Simulation summary

At the DFT-HSE06 level, Hf2FeN (space group P63/mmc) shows a magnetic moment of 0.31 μB per atom.